r²SCAN run on Ba₃Si₂B₆O₁₆ [P-1] finished: splitting of the top two valence bands = 0.01 eV
r²SCAN run on La₃Mg₃Pd₂Au [P-62m] finished: wavelength of the dip in reflectivity = 400 nm, reflectance at the dip = 43 %
r²SCAN run on PdInF₆ [P-1] finished: magnetic moment = 0.0 μ_B/atom
r2SCAN+U run on Tl₂Fe(SO₄)₂·6H₂O Tutton salt finished: Fe-projected spin moment magnitude from a calculation with spin-orbit coupling = 3.48 Bohr magnetons, net spin moment μS from a spin-orbit calculation = 4.00 μB per formula unit
r²SCAN run on Ca₃Co₈B₆ [Fmmm] (remark: metallic, and in good metals electrons carry most of the heat) finished: bulk modulus divided by modulus of rigidity = 1.62, speed of longitudinal sound waves = 7.47 km s⁻¹, transverse elastic wave velocity vt = 4.35 km s⁻¹, Debye velocity = 4.82 km s⁻¹, Debye temperature = 647 K, minimum phonon thermal conductivity = 1.8 W m⁻¹ K⁻¹
r²SCAN run on HfTiZn₂ [Fm-3m] finished: orbital-resolved DOS at EF for Hf 5d (eV⁻¹ per Hf atom) = 0.30, orbital-resolved DOS at EF for Ti 3d (eV⁻¹ per Ti atom) = 0.47, orbital-resolved DOS at EF for Zn 3d (eV⁻¹ per Zn atom) = 0.006
r2SCAN+U run on FrMgNiF6 [Imma] finished: Ni-projected spin moment magnitude from a calculation with spin-orbit coupling = 0.90 Bohr magnetons
r²SCAN run on LaAu₂Al₃ [C2/m] finished: density of states at the Fermi energy including spin-orbit interaction = 0.33 per eV per atom
HSE run on AgSbF₇ [Pnma] finished: max. abs. magnetic moment per Ag atom (within atomic spheres) = 0.59 Bohr magnetons
r²SCAN run on Zr2Ir [I4/mcm] finished: Drude plasma energy ħΩ_p = 3.32 eV, square root of the mean-square Fermi velocity = 2.99 ×10⁵ m/s, ρ0λ product = 15.0 ×10⁻¹⁶ Ω m², minimum plasma energy ħω_p = 3.25 eV, highest plasma frequency ωp in any direction = 3.45 eV, best-axis ρλ = 13.6 ×10⁻¹⁶ Ω m²
r2SCAN+rVV10 run on Ba2Ag2S3 [C2/m] finished: elastic modulus c46 = 2.4 GPa
r²SCAN run on LaCuFeO₄(O₂) [P1] finished: site-averaged Fe spin moment (incl. induced contributions) = 4.91 Bohr magnetons